| Compound | Space group | Method | Result | expt. |
|---|---|---|---|---|
| Zr₃O | R3̄ | DFT (r2SCAN) | bulk modulus 140 GPa | - |
| Sc₃MgPtP₅ | P6₃mc | r2SCAN+rVV10 | density 4.62 g/cm³; cohesive energy 5.07 eV/atom; states at Fermi level 0.179 per eV per atom | - |
| Ga₃C | P1̄ | DFT (r2SCAN) | density 5.36 g/cm³; energy above competing phases 36 meV/atom; cohesive energy 4.00 eV/atom; states at Fermi level 0.19 per eV per atom | - |
| NaAl(CO₃)(OH)₂ | Imma | DFT (r2SCAN) | formation energy -1.97 eV/atom | formation enthalpy = -1964 kJ/mol (dawsonite, 298.15 K) |
| FeTaO4 | P21/c | r2SCAN+U+rVV10 | bulk modulus 76 GPa | - |
| LaNiInRuO₆ | C2 | r2SCAN+U | formation energy -1.96 eV/atom | - |
| Y2TaS5 | P-1 | r2SCAN+rVV10 | largest atomic moment 0.28 μB; magnetisation 0.00 T; lead of parallel spins over the best other order -28 meV per magnetic atom | - |
| Te₂S₆ | P2₁/c | r2SCAN+rVV10 | volume 28.5 Å³/atom | - |
| MnPd₂ | P4/mmm | DFT (r2SCAN) | density 10.05 g/cm³; energy above competing phases 43 meV/atom; cohesive energy 4.22 eV/atom; states at Fermi level 0.35 per eV per atom | - |
| FeNiAl₂ | P4/mmm | DFT (r2SCAN) | shear modulus 101 GPa; Young's modulus 245 GPa | - |
| TiCu₃Au₂ | I4/mmm | PET-OMat, harmonic, on a structure that the potential relaxed and DFT didn't | lowest optical phonon at Γ (negative if imaginary) by a learned potential 40 cm⁻¹; highest phonon at Γ without the LO shift by a learned potential 256 cm⁻¹; lowest phonon among the waves that double the cell (negative if imaginary) by a learned potential 6 cm⁻¹; most imaginary phonon (negative, or 0 if there is none) by a learned potential 0 cm⁻¹; top of the phonon spectrum by a learned potential 269 cm⁻¹; mean phonon frequency by a learned potential 141 cm⁻¹ | - |
| SrCa4O5 | I4/m | DFT (r2SCAN) | density 3.76 g/cm³; energy above competing phases 24 meV/atom; cohesive energy 5.58 eV/atom | - |